First-principles data

At the r2SCAN level, trigonal SrMgOTe in #156 shows a computed minimum vertical gap between the valence and conduction bands of 2.60 eV.
At the HSE06 level, ZnSb2Te in R3m shows a computed minimum vertical gap between the valence and conduction bands of 0.51 eV and a density of 5.54 g/cm3.